First-principles data

Task: estimate the EAM (force field) result for Ta2Mo5 [C2/m].
Answer: lowest optical-branch frequency at the BZ center (negative for an imaginary mode) 104.3 cm^-1

Q: What does MACE-MPA-0 (machine-learned potential) give for BaNaNiF6 [C2] (remark: doubtful)?
A: The lowest optical-branch frequency at the BZ center (negative for an imaginary mode) is 22.38 cm^-1.

Q: What does SevenNet-l3i5 (machine-learned potential) give for TaTi2 [Cmmm] (remark: doubtful: it relaxed to a cell whose proportions differ from the given one's by over 8%)?
A: The lowest optical-branch frequency at the BZ center (negative for an imaginary mode) is 26.56 cm^-1.

Q: What does SevenNet-0+D3(BJ) (machine-learned potential) give for C10H10Br2N2 [P-1]?
A: The lowest optical-branch frequency at the BZ center (negative for an imaginary mode) is 62.98 cm^-1.

Q: What does PET-OMat-S (machine-learned potential) give for tetragonal CsO2 ((001) in-plane biaxial strain of -1.2%)?
A: The lowest optical-branch frequency at the BZ center (negative for an imaginary mode) is 113.0 cm^-1.

Q: What does MACE-MPA-0 (machine-learned potential) give for Ca2Cr2O5 [P4/mmm] (remark: not the ground state)?
A: The lowest optical-branch frequency at the BZ center (negative for an imaginary mode) is -98.03 cm^-1.

Q: What does r2SCAN+D3(BJ) give for C10Br8N2 [P2_1/c]?
A: The lowest optical-branch frequency at the BZ center (negative for an imaginary mode) is 13.40 cm^-1.

Q: What does PBEsol give for Mg3AlN3 [P6_3/mmc]?
A: The lowest optical-branch frequency at the BZ center (negative for an imaginary mode) is 18.23 cm^-1.

Task: estimate the SevenNet-l3i5 (machine-learned potential) result for InGeO3 [P-31m].
Answer: lowest optical-branch frequency at the BZ center (negative for an imaginary mode) 72.80 cm^-1

Q: What does SevenNet-0 (machine-learned potential) give for ZnMgAsO4F [C2/c]?
A: The lowest optical-branch frequency at the BZ center (negative for an imaginary mode) is -120.4 cm^-1.

Task: estimate the PET-OMAD-S (machine-learned potential) result for Ga2AlAs2P [P3m1].
Answer: lowest optical-branch frequency at the BZ center (negative for an imaginary mode) 36.78 cm^-1

Task: estimate the SevenNet-0 (machine-learned potential) result for Mn3Fe2Co2 [R3m].
Answer: lowest optical-branch frequency at the BZ center (negative for an imaginary mode) 61.10 cm^-1

Task: estimate the PET-OMAD-S (machine-learned potential) result for K2Cu2STe [Amm2].
Answer: lowest optical-branch frequency at the BZ center (negative for an imaginary mode) 14.91 cm^-1

Task: estimate the PBEsol result for IrTi4Al5 [P4/mmm].
Answer: lowest optical-branch frequency at the BZ center (negative for an imaginary mode) 70.47 cm^-1

Task: estimate the MACE-MPA-0+D3(BJ) (machine-learned potential) result for Mg3Sn2ZnO6 [P4mm].
Answer: lowest optical-branch frequency at the BZ center (negative for an imaginary mode) -138.2 cm^-1

Q: What does MACE-MPA-0 (machine-learned potential) give for U2Cu2In [P4/mbm] (remark: not the ground state)?
A: The lowest optical-branch frequency at the BZ center (negative for an imaginary mode) is 31.73 cm^-1.